Relaxed structures from a DFT study of Al on Si's site near the interface of SiO2 on the polar faces of Al0.25Ga0.75N

They can include metastable forms and reference structures, such as a clean host or a free molecule. Learned potentials proposed many of the starting structures, and made any amorphous part.

A periodic cell (Al21Ga59H6N75O73Si32, charge -1), relaxed in r2SCAN:
266
Lattice="11.4786 0 0 -0.4415 11.4701 0 0.8757 -0.6175 24.9292" pbc="T T T"
H 4.221 2.683 0.005
N 8.543 7.209 0.333
Ga 10.543 7.812 0.389
N 2.44 8.795 0.621
N 9.465 4.155 0.682
N 3.346 5.681 0.749
N 0.284 6.361 0.75
N 4.68 11.1 0.719
N 1.984 0.413 0.84
N 6.313 4.912 0.757
N 5.501 7.931 0.751
N 10.89 9.691 0.77
N 7.847 10.312 0.838
N 10.434 1.115 0.918
N 7.297 1.902 0.886
N 1.095 3.36 0.86
N 4.22 2.69 1.023
Ga 8.13 5.451 1.224
Ga 1.975 7.029 1.337
Ga 7.346 8.491 1.327
Al 1.191 10.045 1.303
Ga 6.873 0.09 1.41
Ga 3.796 0.859 1.425
Al 0.667 1.616 1.446
Ga 9.092 2.393 1.408
Ga 11.214 4.689 1.378
Al 5.074 6.156 1.412
Ga 4.164 9.305 1.356
Al 9.559 10.84 1.448
Ga 5.997 3.184 1.519
Ga 2.839 3.949 1.466
N 8.104 5.466 3.229
N 1.18 9.997 3.234
N 6.851 0.09 3.348
N 0.691 1.634 3.32
N 11.232 4.675 3.32
N 5.066 6.216 3.307
N 2.046 7.004 3.324
N 10.361 7.74 3.292
N 7.236 8.479 3.27
N 4.195 9.233 3.322
N 9.508 10.795 3.319
N 3.787 0.86 3.368
N 9.043 2.406 3.357
N 5.983 3.213 3.435
N 2.866 3.993 3.397
Ga 1.997 0.321 3.917
Ga 10.389 1.118 3.936
Ga 9.451 4.22 3.928
Al 6.399 4.988 3.929
Al 3.317 5.748 3.945
Ga 0.199 6.507 3.865
Ga 8.642 7.238 3.885
Al 5.509 7.982 3.902
Al 2.442 8.757 3.918
Ga 10.848 9.472 3.863
Ga 7.741 10.263 3.939
Ga 7.285 1.882 3.988
Ga 4.191 2.668 3.979
Ga 1.083 3.426 3.965
Ga 4.649 11.028 3.973
N 6.386 4.976 5.83
N 3.293 5.755 5.848
N 5.478 8.025 5.811
N 2.459 8.743 5.85
N 10.835 9.533 5.844
N 1.99 0.348 5.86
N 10.373 1.117 5.878
N 7.248 1.842 5.925
N 4.173 2.657 5.918
N 1.046 3.439 5.9
N 9.491 4.217 5.885
N 0.246 6.442 5.885
N 8.572 7.245 5.872
N 7.681 10.309 5.899
N 4.658 11.014 5.93
Al 1.974 6.981 6.436
Ga 10.364 7.746 6.444
Al 6.826 0.09 6.504
Ga 3.751 0.846 6.499
Ga 0.665 1.624 6.495
Ga 9.039 2.404 6.466
Ga 5.957 3.195 6.501
Ga 2.828 3.961 6.472
Al 11.236 4.702 6.461
Ga 8.137 5.473 6.528
Ga 5.07 6.246 6.518
Ga 7.24 8.501 6.514
Al 4.197 9.253 6.469
Ga 1.106 10.036 6.479
Ga 9.493 10.782 6.464
N 1.973 6.963 8.347
N 6.806 0.11 8.402
N 0.69 1.579 8.442
N 9.021 2.386 8.39
N 2.846 3.92 8.409
N 11.224 4.665 8.354
N 10.323 7.775 8.416
N 4.226 9.232 8.385
N 1.114 10.102 8.45
N 9.483 10.773 8.408
N 3.712 0.889 8.455
N 5.909 3.232 8.459
N 8.076 5.445 8.489
N 5.105 6.248 8.515
N 7.179 8.482 8.486
Al 4.155 2.679 8.944
Ga 0.156 6.464 8.945
Ga 2.425 8.764 8.924
Ga 10.351 1.106 8.991
Ga 7.25 1.913 9.03
Ga 9.458 4.167 9.026
Ga 3.316 5.686 9.035
Ga 7.704 10.282 9.011
Ga 4.6 11.045 9.033
Al 1.997 0.374 9.074
Ga 1.067 3.393 9.054
Al 6.359 4.955 9.144
Ga 8.566 7.242 9.11
Ga 10.824 9.536 9.083
Al 5.466 8.008 9.161
N 4.11 2.733 10.776
N 10.327 1.123 10.898
N 9.46 4.103 10.937
N 0.186 6.486 10.881
N 2.396 8.688 10.859
N 7.725 10.289 10.933
N 2.017 0.399 11.027
N 7.278 1.917 10.986
N 1.016 3.311 11.006
N 3.232 5.723 11.02
N 4.556 11.024 11.021
N 6.331 4.936 11.111
N 8.574 7.24 11.059
N 10.863 9.579 11.091
Al 1.909 6.957 11.173
N 5.374 8.078 11.157
Ga 6.818 0.11 11.514
Ga 3.832 1.009 11.53
Ga 11.221 4.676 11.534
Ga 9.466 10.829 11.534
Al 0.573 1.541 11.592
Al 9.042 2.373 11.566
Ga 5.839 3.081 11.568
Ga 2.778 3.896 11.649
Al 3.974 9.338 11.647
Ga 1.212 10.053 11.6
Ga 8.179 5.404 11.651
Ga 7.251 8.533 11.686
Ga 4.987 6.218 11.813
Ga 10.37 7.741 11.754
O 5.037 1.921 13.004
O 2.615 9.774 13.096
O 11.707 0.96 13.213
H 2.834 3.803 13.166
O 6.934 -0.082 13.286
O 9.298 2.126 13.261
O 11.342 5.129 13.284
H 10.576 7.858 13.268
O 8.637 5.189 13.379
O 7.537 8.895 13.46
O 4.91 6.069 13.646
O 9.075 11.028 13.762
Si 10.277 1.071 13.975
Si 7.492 10.393 14.035
Si 10.024 5.222 14.191
Si 5.133 2.233 14.611
O 3.117 7.678 14.608
O 6.292 3.394 14.725
Si 2.905 9.274 14.663
O 4.333 9.984 14.876
Si 4.014 6.355 14.955
O 3.643 2.662 15.078
O 9.984 6.566 15.135
O 2.905 5.188 15.216
O 10.097 4.017 15.259
O 5.545 0.978 15.527
O 10.559 1.45 15.519
O 6.864 10.439 15.538
O 1.074 3.208 15.697
Si 2.619 3.696 15.785
O 7.613 5.616 15.822
O 1.766 9.589 15.767
Si 5.315 10.875 15.808
Si 10.986 2.945 16.038
Si 7.011 4.094 16.015
Si 8.819 6.683 16.23
O 4.87 6.593 16.35
O 8.517 8.278 16.488
O 10.753 9.75 16.55
O 8.035 3.048 16.707
O 5.795 4.27 17.076
Si 0.785 9.39 17.071
O 2.963 3.686 17.34
Si 9.335 9.436 17.3
O 4.821 10.528 17.292
O 10.511 3.044 17.598
O 8.442 10.76 17.609
Si 5.42 5.737 17.651
O 9.318 6.152 17.674
O 0.757 7.853 17.653
Si 8.94 2.976 18.064
O 1.272 10.444 18.225
O 6.756 6.266 18.449
Si 2.958 4.543 18.691
O 1.621 5.465 18.742
O 4.239 5.544 18.73
Si 5.216 -0.436 18.825
O 9.788 8.966 18.787
Si 8.308 0.043 18.949
O 4.371 0.956 18.914
O 8.708 1.597 18.854
Si 8.277 5.788 18.863
Si 1.174 7.008 19.007
O 8.446 4.179 19.05
O 6.737 -0.074 19.18
O 2.482 7.792 19.496
O 4.205 9.811 19.715
O 3.104 3.374 19.788
Si 1.122 10.972 19.781
Si 3.524 1.823 20.014
O 2.123 0.992 20.073
O 11.445 6.881 20.113
Si 9.835 9.874 20.145
O 11.032 10.948 20.142
O 8.753 6.583 20.168
O 8.507 10.775 20.244
Si 3.076 8.914 20.503
O 1.855 9.953 20.782
Si 10.072 7.14 20.939
O 4.493 1.946 21.301
O 9.955 8.726 21.256
O 3.517 8.126 21.797
O 5.688 -0.207 22.213
O 9.889 6.423 22.397
Si 5.261 1.301 22.557
O 5.37 4.239 23.249
O 11.508 4.193 23.227
O 6.542 2.005 23.273
O 2.775 4.788 23.268
O 7.277 6.287 23.338
O 1.591 0.554 23.414
O 10.232 1.859 23.422
O 8.813 4.097 23.395
O 5.596 8.714 23.45
Al 3.64 8.385 23.503
O 8.475 8.351 23.496
O 3.01 10.006 23.546
O 10.275 10.311 23.542
Ga 1.166 5.539 23.638
O 4.623 6.644 23.644
Si 8.861 6.761 23.578
O 0.715 7.285 23.587
O 7.693 10.883 23.592
O 4.077 1.123 23.709
Ga 7.047 3.743 23.741
Ga 5.928 10.518 23.686
Si 10.24 3.421 23.794
Ga 11.335 0.517 23.87
Si 4.195 5.061 23.895
Si 2.955 -0.033 23.991
Si 6.127 7.271 23.953
Si 8.823 9.848 23.992
H 11.769 9.325 24.699
H 8.137 1.255 24.79
H 2.009 2.768 24.765

A periodic cell (Al21Ga59H6N75O73Si32, charge +1), relaxed in r2SCAN:
266
Lattice="11.4786 0 0 -0.4415 11.4701 0 0.8757 -0.6175 24.9292" pbc="T T T"
N 2.823 8.236 0.044
N 8.551 7.149 0.478
N 4.6 11 0.583
N 9.409 4.122 0.675
N 6.273 4.859 0.733
N 0.184 6.423 0.69
N 1.03 3.408 0.847
N 3.36 5.551 0.788
N 5.549 7.868 0.75
N 10.702 9.548 0.829
N 7.775 10.301 0.846
N 10.387 1.113 0.919
N 7.23 1.864 0.852
N 1.881 0.586 0.95
N 4.177 2.63 0.96
Ga 10.333 7.683 1.244
Ga 4.228 9.225 1.243
Al 0.884 10.294 1.2
Ga 6.783 0.052 1.348
Ga 11.146 4.693 1.341
Ga 8.06 5.381 1.255
Ga 1.955 6.834 1.297
Ga 3.78 0.811 1.37
Ga 9.013 2.365 1.405
Al 5.078 6.103 1.428
Ga 7.319 8.479 1.352
Al 9.451 10.854 1.446
Al 0.552 1.723 1.51
Ga 5.94 3.141 1.5
Ga 2.805 3.845 1.48
N 1.13 9.97 3.081
N 8.055 5.431 3.24
N 1.999 6.975 3.244
N 10.299 7.7 3.211
N 4.133 9.187 3.208
N 6.787 0.062 3.297
N 3.753 0.828 3.316
N 8.983 2.383 3.344
N 11.183 4.671 3.284
N 5.035 6.184 3.302
N 7.196 8.461 3.281
N 9.458 10.782 3.309
N 0.619 1.643 3.355
N 5.931 3.185 3.411
N 2.824 3.954 3.39
Al 2.395 8.741 3.844
Ga 10.797 9.482 3.847
Ga 1.963 0.325 3.874
Ga 9.406 4.186 3.936
Al 6.351 4.946 3.947
Al 3.29 5.71 3.931
Ga 0.175 6.457 3.89
Ga 8.544 7.195 3.918
Al 5.457 7.954 3.888
Ga 7.678 10.257 3.938
Ga 4.597 10.994 3.94
Ga 10.325 1.108 3.959
Ga 7.224 1.849 3.979
Ga 4.153 2.628 3.981
Ga 1.037 3.426 3.987
N 1.95 0.321 5.811
N 6.347 4.955 5.83
N 3.25 5.74 5.817
N 0.204 6.436 5.848
N 5.433 8.009 5.785
N 2.416 8.727 5.772
N 10.8 9.501 5.789
N 10.33 1.097 5.879
N 7.207 1.82 5.908
N 4.134 2.633 5.905
N 1.008 3.433 5.901
N 9.459 4.198 5.876
N 8.546 7.229 5.859
N 7.641 10.295 5.882
N 4.617 10.986 5.89
Al 1.945 6.972 6.423
Al 6.783 0.071 6.502
Ga 3.712 0.82 6.49
Ga 0.63 1.605 6.489
Ga 8.994 2.384 6.477
Ga 5.919 3.17 6.513
Ga 2.796 3.945 6.479
Al 11.196 4.685 6.475
Ga 8.1 5.447 6.539
Ga 5.03 6.229 6.522
Ga 10.327 7.734 6.469
Ga 7.195 8.491 6.513
Al 4.153 9.235 6.457
Ga 1.075 10.016 6.461
Ga 9.452 10.764 6.462
N 1.944 6.954 8.315
N 6.776 0.096 8.389
N 3.685 0.874 8.435
N 0.666 1.566 8.424
N 8.993 2.375 8.388
N 2.823 3.912 8.403
N 11.197 4.662 8.351
N 10.298 7.766 8.409
N 4.19 9.219 8.365
N 1.085 10.084 8.418
N 9.459 10.754 8.39
N 5.882 3.218 8.455
N 8.052 5.434 8.482
N 5.075 6.236 8.505
N 7.15 8.471 8.468
Ga 2.393 8.747 8.931
Ga 10.325 1.09 8.991
Ga 7.224 1.898 9.041
Al 4.129 2.666 8.951
Ga 9.433 4.156 9.04
Ga 3.284 5.68 9.047
Ga 0.138 6.458 8.956
Ga 7.678 10.272 9.015
Ga 4.573 11.031 9.037
Al 1.972 0.358 9.065
Ga 1.044 3.382 9.055
Ga 8.535 7.233 9.116
Ga 10.799 9.53 9.096
Al 6.335 4.943 9.151
Al 5.436 8 9.161
N 4.095 2.724 10.781
N 10.313 1.112 10.89
N 9.445 4.097 10.945
N 0.168 6.484 10.875
N 2.374 8.677 10.858
N 7.712 10.285 10.927
N 2.004 0.384 11.007
N 7.267 1.911 10.983
N 1.003 3.303 10.996
N 3.213 5.718 11.025
N 4.543 11.019 11.021
N 6.325 4.931 11.107
N 8.553 7.239 11.051
N 5.356 8.076 11.146
N 10.846 9.575 11.088
Al 1.886 6.948 11.216
Ga 6.807 0.107 11.523
Ga 3.817 1.001 11.522
Ga 11.21 4.668 11.539
Al 0.563 1.531 11.578
Al 9.033 2.362 11.572
Ga 5.83 3.081 11.583
Ga 1.197 10.047 11.607
Ga 9.449 10.826 11.563
Ga 2.761 3.886 11.664
Ga 8.173 5.405 11.674
Ga 7.233 8.533 11.692
Al 3.954 9.332 11.658
Ga 4.982 6.215 11.813
Ga 10.345 7.736 11.757
O 5.075 1.985 13.025
O 2.64 9.762 13.091
O 11.723 0.94 13.192
H 2.811 3.788 13.182
O 6.953 -0.075 13.29
O 9.32 2.124 13.262
O 11.403 5.157 13.271
H 10.555 7.859 13.269
O 8.705 5.266 13.385
O 7.543 8.902 13.457
O 4.964 6.067 13.638
O 9.096 11.029 13.746
Si 10.307 1.076 13.976
Si 7.509 10.397 14.042
Si 10.094 5.25 14.199
Si 5.21 2.309 14.63
O 3.246 7.729 14.632
O 6.381 3.455 14.744
Si 2.975 9.313 14.671
O 4.367 10.092 14.855
Si 4.116 6.388 14.974
O 3.736 2.74 15.137
O 10.158 4.006 15.22
O 10.098 6.565 15.182
O 2.982 5.251 15.26
O 5.65 1.057 15.529
O 10.632 1.462 15.509
O 6.902 10.462 15.552
O 1.156 3.244 15.686
Si 2.688 3.76 15.827
O 1.845 9.61 15.787
Si 5.363 10.95 15.801
O 7.742 5.613 15.882
Si 11.069 2.963 16.016
Si 7.113 4.1 16.054
O 5.019 6.619 16.34
Si 8.933 6.69 16.279
O 8.599 8.284 16.497
O 10.852 9.711 16.59
O 8.122 3.032 16.734
O 5.903 4.295 17.124
Si 0.895 9.436 17.108
Si 9.42 9.427 17.319
O 4.826 10.646 17.282
O 2.982 3.771 17.398
O 10.618 3.087 17.579
O 8.553 10.772 17.606
Si 5.561 5.785 17.66
O 9.443 6.21 17.742
O 0.981 7.956 17.809
Si 9.06 2.99 18.07
O 1.34 10.561 18.211
O 6.889 6.298 18.489
Si 3.086 4.643 18.733
O 4.361 5.648 18.727
Si 5.308 -0.328 18.813
O 9.839 8.944 18.816
Si 8.417 0.078 18.93
O 8.892 1.611 18.877
O 1.779 5.583 18.889
Si 8.401 5.8 18.914
O 4.425 1.022 19.039
O 6.834 0.058 19.097
O 8.56 4.188 19.061
Si 1.324 7.11 19.174
Si 1.582 -0.334 19.728
O 4.365 9.872 19.684
O 2.016 1.214 19.914
O 3.293 3.497 19.851
O 2.56 7.89 19.854
Si 3.488 1.905 20.039
O 11.538 6.936 20.199
Si 9.875 9.865 20.159
O 8.548 10.77 20.241
O 11.085 10.93 20.166
O 8.87 6.515 20.284
Si 3.21 9.183 20.579
O 2.038 10.293 20.776
Si 10.169 7.152 21.016
O 9.989 8.74 21.303
O 4.216 1.864 21.491
O 3.67 8.757 22.049
O 5.871 -0.178 22.052
Si 5.197 1.181 22.546
O 10.106 6.456 22.528
O 1.359 7.244 23.091
O 5.461 4.619 23.159
O 6.074 8.573 23.186
O 6.263 2.122 23.337
O 11.502 4.196 23.277
O 1.578 0.629 23.402
O 10.211 1.857 23.388
O 8.798 4.066 23.356
O 2.762 4.695 23.406
O 7.432 6.229 23.415
Al 2.704 8.241 23.352
Ga 5.964 10.342 23.476
Ga 1.13 5.566 23.617
O 8.685 8.304 23.58
O 10.312 10.311 23.617
O 7.712 10.864 23.586
O 4.167 0.569 23.724
Ga 7.02 3.804 23.698
Si 9.006 6.732 23.669
Si 10.214 3.408 23.784
Ga 11.31 0.538 23.861
Si 6.262 7.236 23.945
Si 4.179 5.024 23.97
O 4.535 6.742 23.983
Si 8.841 9.835 24.002
Si 2.777 -0.106 24.125
O 2.242 9.703 24.246
H 11.496 8.99 24.736
H 8.087 1.225 24.756
H 1.946 2.79 24.752
H 5.15 2.051 24.873

A periodic cell (Al21Ga59H6N75O73Si32, charge +2, net moment 1 μB), relaxed in r2SCAN:
266
Lattice="11.4786 0 0 -0.4415 11.4701 0 0.8757 -0.6175 24.9292" pbc="T T T"
N 2.821 8.236 0.051
N 8.553 7.147 0.479
N 4.602 10.999 0.589
N 9.411 4.121 0.685
N 6.274 4.858 0.74
N 0.186 6.421 0.699
N 3.36 5.551 0.795
N 5.549 7.867 0.755
N 10.703 9.545 0.837
N 10.389 1.112 0.927
N 7.232 1.862 0.859
N 1.031 3.407 0.855
N 7.777 10.298 0.852
N 1.884 0.584 0.958
N 4.179 2.629 0.968
Ga 10.334 7.681 1.244
Ga 4.229 9.224 1.243
Al 0.886 10.292 1.201
Ga 6.785 0.049 1.347
Ga 11.148 4.692 1.344
Ga 8.061 5.381 1.255
Ga 1.956 6.834 1.301
Ga 3.783 0.81 1.37
Ga 9.015 2.363 1.408
Al 5.078 6.102 1.431
Ga 7.321 8.477 1.35
Al 9.452 10.852 1.448
Al 0.555 1.721 1.515
Ga 5.942 3.14 1.504
Ga 2.806 3.844 1.483
N 1.131 9.969 3.089
N 8.057 5.43 3.247
N 10.301 7.699 3.218
N 4.135 9.187 3.215
N 6.789 0.061 3.303
N 3.755 0.827 3.322
N 11.185 4.671 3.294
N 5.036 6.183 3.309
N 2 6.975 3.253
N 7.198 8.46 3.285
N 9.46 10.781 3.316
N 0.621 1.643 3.364
N 8.986 2.382 3.353
N 5.933 3.183 3.418
N 2.825 3.953 3.398
Al 2.397 8.741 3.846
Ga 10.8 9.481 3.846
Ga 1.965 0.323 3.872
Ga 9.408 4.185 3.936
Al 6.353 4.945 3.946
Al 3.292 5.71 3.931
Ga 0.178 6.458 3.889
Ga 8.546 7.195 3.917
Al 5.459 7.954 3.886
Ga 7.68 10.255 3.936
Ga 4.599 10.992 3.938
Ga 10.327 1.107 3.959
Ga 7.226 1.847 3.979
Ga 4.155 2.627 3.979
Ga 1.04 3.425 3.988
N 1.952 0.321 5.817
N 6.349 4.955 5.836
N 3.252 5.74 5.825
N 5.436 8.01 5.79
N 2.417 8.728 5.781
N 10.802 9.501 5.797
N 10.332 1.097 5.887
N 7.21 1.819 5.915
N 4.136 2.632 5.91
N 1.01 3.433 5.91
N 9.461 4.198 5.885
N 0.206 6.437 5.858
N 8.549 7.229 5.866
N 7.644 10.294 5.889
N 4.619 10.986 5.895
Al 1.947 6.974 6.422
Al 6.785 0.07 6.499
Ga 3.715 0.82 6.486
Ga 0.633 1.604 6.485
Ga 8.996 2.384 6.475
Ga 5.921 3.168 6.507
Ga 2.801 3.945 6.472
Al 11.199 4.686 6.472
Ga 8.102 5.447 6.532
Ga 5.032 6.23 6.515
Ga 10.33 7.735 6.466
Ga 7.196 8.491 6.508
Al 4.155 9.236 6.455
Ga 1.077 10.016 6.46
Ga 9.454 10.762 6.46
N 1.946 6.956 8.326
N 6.78 0.095 8.394
N 3.687 0.874 8.439
N 0.667 1.566 8.429
N 8.996 2.376 8.396
N 2.825 3.913 8.406
N 11.198 4.665 8.36
N 10.299 7.77 8.419
N 4.193 9.22 8.369
N 1.085 10.086 8.426
N 9.462 10.755 8.398
N 5.884 3.216 8.458
N 8.054 5.436 8.486
N 5.077 6.237 8.508
N 7.152 8.471 8.475
Al 4.132 2.664 8.945
Ga 2.397 8.753 8.931
Ga 10.329 1.09 8.992
Ga 7.225 1.897 9.037
Ga 1.049 3.378 9.041
Ga 9.432 4.159 9.032
Ga 3.289 5.681 9.038
Ga 0.143 6.461 8.95
Ga 7.682 10.273 9.016
Ga 4.574 11.032 9.035
Al 1.975 0.359 9.065
Al 6.332 4.942 9.142
Ga 8.536 7.235 9.107
Ga 10.805 9.534 9.097
Al 5.436 8 9.16
N 4.089 2.731 10.782
N 10.312 1.113 10.896
N 0.165 6.497 10.882
N 2.376 8.685 10.861
N 7.714 10.286 10.931
N 2.005 0.392 11.011
N 7.268 1.913 10.985
N 0.994 3.306 10.994
N 9.456 4.096 10.953
N 3.214 5.72 11.027
N 4.543 11.023 11.021
N 6.326 4.93 11.106
N 8.549 7.243 11.056
N 10.849 9.585 11.109
Al 1.893 6.96 11.211
N 5.356 8.078 11.153
Ga 6.802 0.108 11.524
Ga 3.817 1.003 11.53
Ga 11.22 4.677 11.532
Al 0.562 1.53 11.584
Al 9.026 2.357 11.585
Ga 5.83 3.079 11.584
Ga 2.764 3.895 11.642
Ga 1.208 10.059 11.625
Ga 9.442 10.83 11.586
Ga 8.152 5.416 11.66
Ga 10.342 7.745 11.737
Ga 7.222 8.544 11.7
Al 3.954 9.34 11.664
Ga 4.98 6.223 11.817
O 5.071 1.975 13.014
O 2.632 9.785 13.089
O 11.723 0.94 13.197
H 2.749 3.792 13.174
O 6.959 -0.07 13.288
O 9.329 2.136 13.272
O 11.405 5.15 13.269
H 10.497 7.862 13.271
O 8.727 5.212 13.364
O 7.549 8.909 13.462
O 4.969 6.045 13.636
O 9.096 11.036 13.749
Si 10.311 1.081 13.988
Si 7.506 10.404 14.054
Si 10.114 5.236 14.213
Si 5.204 2.305 14.621
O 3.247 7.727 14.577
O 6.383 3.444 14.726
Si 2.974 9.311 14.665
O 4.374 10.078 14.841
Si 4.106 6.388 14.961
O 3.726 2.757 15.1
O 10.078 6.582 15.141
O 10.176 4.018 15.247
O 2.964 5.256 15.239
O 5.625 1.052 15.523
O 10.634 1.467 15.518
O 6.892 10.472 15.557
O 1.159 3.243 15.701
Si 2.69 3.767 15.826
O 7.74 5.616 15.821
O 1.852 9.592 15.785
Si 5.346 10.947 15.806
Si 11.079 2.958 16.044
Si 7.108 4.102 16.036
O 4.999 6.628 16.329
Si 8.913 6.702 16.26
O 8.598 8.294 16.475
O 10.859 9.7 16.578
O 8.127 3.048 16.72
O 5.901 4.311 17.097
Si 0.9 9.428 17.111
Si 9.427 9.431 17.311
O 4.794 10.641 17.276
O 3.014 3.78 17.387
O 10.612 3.084 17.596
Si 5.553 5.796 17.649
O 8.568 10.781 17.591
O 9.434 6.199 17.707
O 0.984 7.947 17.806
Si 9.046 2.992 18.072
O 1.344 10.557 18.204
O 6.895 6.313 18.449
Si 3.095 4.641 18.735
O 4.369 5.649 18.729
Si 5.299 -0.34 18.813
O 9.835 8.938 18.805
Si 8.414 0.071 18.919
O 8.865 1.613 18.868
O 1.784 5.576 18.877
Si 8.399 5.807 18.897
O 4.431 1.018 19.046
O 6.832 0.028 19.071
O 8.545 4.195 19.051
Si 1.325 7.101 19.174
Si 1.582 -0.338 19.724
O 4.359 9.862 19.683
O 3.296 3.49 19.844
O 2.018 1.209 19.91
O 2.56 7.879 19.858
Si 3.489 1.899 20.044
O 11.082 10.928 20.149
O 11.536 6.924 20.192
Si 9.874 9.861 20.15
O 8.547 10.766 20.228
O 8.871 6.525 20.259
Si 3.205 9.174 20.583
O 2.03 10.284 20.773
Si 10.169 7.149 21.01
O 9.992 8.738 21.295
O 4.211 1.863 21.499
O 5.872 -0.175 22.052
O 3.665 8.754 22.054
O 10.096 6.449 22.516
Si 5.196 1.182 22.552
O 1.353 7.244 23.102
O 5.462 4.623 23.165
O 6.073 8.572 23.191
O 6.26 2.123 23.344
O 11.501 4.195 23.285
O 1.579 0.633 23.411
O 10.207 1.855 23.4
O 8.799 4.069 23.367
O 2.762 4.692 23.413
O 7.431 6.229 23.418
Al 2.699 8.24 23.358
Ga 5.966 10.342 23.473
Ga 1.132 5.564 23.621
O 8.691 8.302 23.581
O 10.316 10.309 23.626
O 7.714 10.863 23.592
O 4.171 0.565 23.732
Ga 7.02 3.804 23.701
Si 9.006 6.728 23.667
Si 10.214 3.407 23.791
Ga 11.311 0.538 23.865
Si 6.26 7.234 23.948
Si 4.178 5.023 23.976
O 4.532 6.743 23.991
Si 8.843 9.832 24.005
Si 2.778 -0.106 24.13
O 2.24 9.704 24.252
H 11.497 8.989 24.743
H 8.09 1.225 24.763
H 1.947 2.788 24.76
H 5.154 2.051 24.88
